At the rev-vdW-DF2 level, the reaction CO* → C* + O* on Ni-terminated δ-Ni2Si(100) (axes b < a < c) (remark: not checked against measurements) shows a reaction energy relative to isolated adsorbed species, without coadsorbate interactions of 1.30 eV.
At the B2GP-PLYP-D3(BJ)//ωB97X-D3(BJ) level, the gas-phase dissociative ionization e⁻ + Ge(OEt)3 → Ge(OEt)2 + OEt⁺ (rearranged) + 2 e⁻ (remark: not checked against measurements) shows an Eth (thermochemical, 0 K) of 7.82 eV.
According to ωB97M-V/SMD//B3LYP-D4 with no outer waters, the aqueous conversion of [WO(HO2)(H2O2)(O2)(OH)] (roughly pentagonal bipyramidal, singlet, ligand bound by 3 O and 2 OH, protonated at O and coordinated O ×2) to [WO(H2O2)(O2)2(H2O)] (pentagonal bipyramidal, singlet, ligand bound by 4 O and 1 OH, protonated at O and coordinated O) (balanced by liquid water; ligand, in any protonation state: peroxide) (remark: not checked against measurements) has a Gibbs energy change under standard-state conditions at 25 °C of 5.4 kJ mol⁻¹.
At the detailed balance with unit sticking on r2SCAN+rVV10//rev-vdW-DF2 level, adsorbed H2O on the Si-terminated (011) surface of MnP-type RhSi (axis convention b < a < c) (remark: the same calculation in rev-vdW-DF2 missed its lab check on binding energies) shows a log10 of the rate constant for desorption in s⁻¹ at 200 °C of 7.9, a log10 of the rate constant for desorption in s⁻¹ at 300 °C of 9.1 and a log10 of the rate constant for desorption in s⁻¹ at 400 °C of 10.0.
According to PBEsol (partly with r2SCAN force constants) + T-matrix and Boltzmann transport, carbon at the aluminum position (C_Al) in AlN (q = +1, defect density 1×10²⁰ cm⁻³, without phonon-carrier scattering, orientational average) (remark: the same calculation in r2SCAN missed its lab check on dopants that give free carriers; the defect's scattering is probably a little low) has a κ_lat(200 K) of 375 W m⁻¹ K⁻¹, a κ_lat(400 K) of 155 W m⁻¹ K⁻¹ and a κ_lat(600 K) of 99.8 W m⁻¹ K⁻¹.
According to rev-vdW-DF2, Al_2 cluster on the clean α-Al2O3(0001) surface (unreacted with the surface) (remark: the same calculation in r2SCAN+rVV10 missed its lab check) has an energy of the heaped or upright form less the flat-lying form of -0.12 eV.
According to HSE06 on r2SCAN geometries, an In atom (bonded to 6 O at 2.14 to 2.31 Å) in amorphous In-Zn oxide (In:Zn = 5:1) (defect-free, quenched sample 2) (remark: such values missed their lab check, which had only other elements; a learned potential made the glass; the sign means little, as η is near 1) has a C_Q(¹¹⁵In) of -189 MHz.
At the ωB97X-D3(BJ) level, gaseous Si(SiH3)Cl3⁺ (doublet, cation of: trichloro(silyl)silane) shows a d(Si–Si) of 2.624 angstrom, a Si–Cl distance (center to ligand) of 1.981 angstrom, a Cl-Si-Cl angle (at the central atom) of 117 degrees and a Cl-Si-Si angle (at the central atom) of 101 degrees.
According to rev-vdW-DF2, an ordered monolayer of the carboxylic acid C12H24O2 (R-COOH → RCOO* + H*, R = undecyl, H* on a surface anion) on clean monoclinic HfO2(001) (Γ = 2.53 molecules nm⁻², 2/cell) (remark: includes a rearrangement of the surface) has a total number of gauche linkages in the tails of 0 per cell, an average number of bonds formed with the substrate of 2 per molecule and a mean molecule–substrate oxygen–hafnium bond distance of 2.18 angstrom.
At the CCSD(T)//ωB97X-D3(BJ) level, the gas-phase dissociative electron attachment e⁻ + SiMe(OH)3 → Si(OH)3⁻ + CH3 (remark: not checked against measurements) shows an Eth (thermochemical, 0 K) of 2.79 eV.
At the r2SCAN with semicore states level, an In atom (bonded to 5 O at 2.03 to 2.54 Å) in amorphous InGaZnO4 (melt-quench model no. 5, without defects) (remark: such values missed their lab check, which had only other elements; a learned potential made the glass) shows a C_Q(¹¹⁵In) of 199 MHz.
According to LAK on r2SCAN geometries, an O atom (bonded to 2 In and 1 Ga; 3.17 Å from the defect) at an O vacancy (charge 0; the missing O was bonded to 1 In and 2 Ga; nearest metals Ga at 1.4 Å, Ga at 2.0 Å, In at 2.1 Å, Ga at 3.4 Å and Ga at 3.4 Å) in amorphous In-Ga oxide (In:Ga = 1:2) (remark: such values missed their lab check; a learned potential made the glass) has a ¹⁷O quadrupole coupling C_Q (eQV_zz/h) of 4.86 MHz.
According to LDA, wurtzite GaN with Mg on 16.7% of the cation sites and Si on 16.7% of the cation sites (stress-free, one quasi-random Ga32Mg8Si8N48 cell, single domain) (remark: the same calculation in r2SCAN+rVV10 missed its lab check) has a piezoelectric strain coefficient d33 of 3.7 pm/V, a piezoelectric strain coefficient d31 of -1.8 pm/V, a piezoelectric strain coefficient d15 of -3.6 pm/V and a film piezoelectric modulus d33,f under substrate clamping, along c of 2.69 pm/V.
According to r2SCAN+rVV10, a gain peak (mostly the antisymmetric C-H stretch of CH3 bonded to C) in the infrared difference spectrum (after less before, reacting groups only, field normal to the surface, 20 cm-1 line width) of the step N-H* + Hf(MeCp)2Me(OMe) → N-Hf(MeCp)2(OMe)* + CH4 on β-Si3N4(0001) functionalized with NH2 at 6.0/nm² and NH at 6.0/nm² (1.5 nm² surface cell) (remark: not checked against measurements; the product may have lower forms) has an IR band strength gained per cell, quoted for a single line with the same peak height of 8.7 km/mol.
At the PBEsol + Boltzmann transport level, LuNi2Ge2 (I4/mmm, tetragonal) (remark: the same calculation in r2SCAN missed its lab check) shows a ρph along the a axis at 373 K of 38.4 μΩ·cm, a phonon-limited electrical resistivity along c at 373 K of 19.6 μΩ·cm and a direction-averaged phonon-limited resistivity at 373 K of 29.1 μΩ·cm.
According to r2SCAN-D4//ωB97X-D3(BJ), formation of the SH⁺ fragment ion via e⁻ + As(SH) → As + SH⁺ + 2e⁻ in the gas phase (remark: not checked against measurements) has an Eth (thermochemical, 0 K) of 12.98 eV.
According to r2SCAN, wurtzite GaN doped with 16.7% Dy on the cation sites (fully relaxed, single Ga40Dy8N48 SQS) (remark: not checked against measurements) has an ε⊥(0) relative to c at fixed strain of 10.64 and a static dielectric constant parallel to c at constant strain, ε∥^S of 12.46.
According to transition-state theory on optB88-vdW//r2SCAN+rVV10, the reaction Mo(NMe2)4 → C8H23MoN4* + H* (by C-H scission; Mo(NMe2)4 = tetrakis(dimethylamido)molybdenum) at a full inhibitor layer of acetylacetone (enol) (bound by Hacac → C5H7O2* + ½ H2; 2.7 per nm²) on bare W(110) (1.48 nm² cell, gas at 10 Pa) (remark: not checked against measurements; a product has no bond to the surface, and might desorb; assumes that the H is carried off; with estimated vibrations) has a log10 of the net rate per site in s⁻¹ at 150 °C, ignoring competing reactions of -17.1, a log10 of the net rate per site in s⁻¹ at 250 °C, ignoring competing reactions of -15.1 and a log10 of the net rate per site in s⁻¹ at 350 °C, ignoring competing reactions of -13.6.
According to RPBE//r2SCAN+rVV10, the reaction O-H* + Hf(NO3)4 → O-Hf(NO3)3* + HNO3 on TiN(111), with a full layer of O in the places of the next N, and H on one O in three (0.93 nm² cell) (remark: not checked against measurements) has a ΔE_rxn (separated reactants → separated products) of 0.63 eV and a reaction energy between isolated reactants and isolated products, surface annealed of 0.46 eV.
At the r2SCAN+rVV10 + harmonic transition-state theory on rescaled r2SCAN geometries and vibrations level, migration of the nitrogen interstitial in Al (Fm-3m, cubic) (remark: the same calculation in r2SCAN missed its lab check on diffusivities) shows a log10 diffusivity (m²/s, T = 100 °C) of -20.0, a log10 diffusivity (m²/s, T = 400 °C) of -13.7, a log10 diffusivity (m²/s, T = 800 °C) of -10.8, a diffusion Ea (local Arrhenius slope, 400 °C) of 1.05 eV and a log₁₀[D₀/(m² s⁻¹)] at 400 °C of -5.8.
According to rev-vdW-DF2//r2SCAN+rVV10, the reaction [C4H9S]* + AlMe2(OiPr) → Me* + [C4H9S]AlMe(OiPr) (AlMe2(OiPr) = isopropoxodimethylaluminium) at a full inhibitor layer of butanethiol (bound by BuSH → C4H9S* + ½ H2; 6.1 per nm²), less one molecule per cell, on bare Cu(111) (1.48 nm² cell) (remark: not checked against measurements; the separated products may be too high) has a ΔE_rxn (separated reactants → separated products) of 0.89 eV.
According to LDA, HfO2:Al (Pca2₁, 6.25% cation-site substitution, 1.56% of O sites vacant for charge balance) (biaxially strained (0%) (111) film, single Hf30Al2O63 SQS, coherent polarization reversal by exchange of the polar and nonpolar spacer layers) (remark: not checked against measurements) has a total energy change on polarization reversal with the dopant configuration frozen of 26.5 meV per formula unit and a spontaneous polarisation along c, taken as half the switched charge of 47.0 μC/cm2.
At the HSE06 level, H interstitial in amorphous In-Ga-Zn-O (In:Ga:Zn = 3:2:1) (remark: a learned potential made the glass; probably too shallow; leaves out levels buried in the valence band) shows a σ_sites of the occupied KS H level, charge -1 of 0.19 eV.
According to r2SCAN ΔSCF on r2SCAN+rVV10 geometries, a B atom (bonded to 4 H, and to Si of the surface) of intact adsorbed BH3 on H/Si(100)-(2×1) (1 ML, one H per dimer atom) (adsorbate coverage of 0.85 per nm²) (remark: not checked against measurements) has a B 1s chemical shift referenced to the boron atom bonded to 3 H in the free BH3 molecule of -4.85 eV, a ΔBE_initial(B 1s) vs. B bonded to 3 H in BH3(g) of -1.24 eV and a final-state term of ΔBE(B 1s) vs. gas-phase BH3 (reference B bonded to 3 H) of -3.61 eV.
At the r2SCAN-D4//ωB97X-D3(BJ) level, the reaction RuF3(OH)(g) + e⁻ → RuF3⁺(g) + OH⁻(g) + e⁻ (remark: not checked against measurements; a ground state's spin is unsure) shows an Eth (thermochemical, 0 K) of 11.85 eV.
According to harmonic transition-state theory on optB88-vdW//rev-vdW-DF2, CH3NH2* → CH2NH2* + H* on the Al-terminated Al3Ti(110) surface (remark: the same calculation in rev-vdW-DF2 missed its lab check on barriers; a lower minimum than the products' lies just after the saddle) has a common logarithm of the rate constant of the back reaction in s⁻¹ per site, at 300 °C and unit coverages of 1.7.
At the B3LYP-D4/C-PCM level, the aqueous cleavage of the Y-O bond of Y(OH)F(H2O)-OY(OH)2(H2O) (a cluster model of Y2O3) by HF with H3O⁺ (3 further explicit waters, etchant at 1 mol/L, its parts already together, a path on which the metal first binds the new group) (remark: this method missed its lab check; rough, as its top isn't a saddle; the metal has fewer neighbors than in many solids, so may react far more easily than its film; the metal may hold too few waters; ωB97M-V's barriers on metals are below measured ones; forms with a further bridge, which can be much lower, were left out) shows a free energy rise between the two structures that determine the ωB97M-V barrier (25 °C) of 40.1 kJ mol⁻¹.
At the r2SCAN-D4//ωB97X-D3(BJ) level, the formation of the WO⁺/Br⁻ ion pair in electron collisions with free WOBr molecules (remark: not checked against measurements) shows an Eth (thermochemical, 0 K) of 8.61 eV.
According to r2SCAN, a single Zn impurity in OSG (SiCOH) with a CH3/Si ratio of 1 (charge state q = 0, arithmetic mean over cells) (remark: not checked against measurements; the glass is a bond-switching model; a lower path may be missing) has a barrier to diffuse 10 Å from its lowest-energy site of 1.30 eV.
At the r2SCAN+rVV10 level, the reaction SiHCl3 → SiCl3* + H* on dehydrated amorphous SiO2 with 1.4 free OH groups per nm² and strained, exposed Si atoms (surface cell area 1.45 nm²) (remark: this method missed its lab check on barriers; one patch of a glass that a learned potential made; the slab has a lower form) shows an activation barrier relative to the adsorbed state of 0.66 eV and a ΔETS (vs. separated reactants) of 0.09 eV.
At the r2SCAN level, Li on Pt's site at the intrinsic stacking fault on (111) in Pt (Fm-3m) (remark: not checked against measurements) shows a segregation energy at the site closest to the fault plane (negative = bound) of 0.054 eV and a segregation energy at the lowest-energy site near the fault (negative = bound) of -0.046 eV.
According to scalar-relativistic r2SCAN, a neutral As atom interacting with a neutral Ru atom in vacuum (lowest-energy electronic state found) has a HOMO level at 0.7 Å separation of -3.57 eV, a HOMO level at 0.8 Å separation of -4.30 eV, a HOMO level at 0.9 Å separation of -4.56 eV, a HOMO level at 1 Å separation of -4.44 eV, a HOMO level at 1.1 Å separation of -3.57 eV and a HOMO level at 1.2 Å separation of -3.74 eV.